DFT results

[DFT-r2SCAN] scandium tantalum oxide Sc3TaO7 (space group Cm), (110)-oriented surface: surface energy σ = 0.95 J/m^2
[r2SCAN+rVV10] cadmium telluride CdTe3 (space group Im-3m), (411)-oriented surface: surface energy σ = 0.34 J/m^2
[DFT-r2SCAN] NbSiO4 (100) surface (space group I41/amd): surface energy σ = 0.85 J/m^2
[DFT-r2SCAN] Mn4Ni3As4 (space group P-43m), (210) surface: surface energy σ = 1.24 J/m^2
[DFT-PBEsol] scandium hafnium beryllium germanide ScHf3Be4Ge4 (space group P-6m2), (20-21)-oriented surface: surface energy σ = 1.85 J/m^2
[DFT-r2SCAN] Ac4IrCTeI (space group P3m1), (0001) surface: surface energy σ = 0.34 J/m^2
[DFT-r2SCAN] zirconium aluminum silicide Zr2Al5Si (space group C2/m), (001)-oriented surface: surface energy σ = 1.63 J/m^2
[r2SCAN+rVV10] strontium cadmium arsenide SrCd2As2 (space group P-3m1), (0001)-oriented surface: surface energy σ = 0.66 J/m^2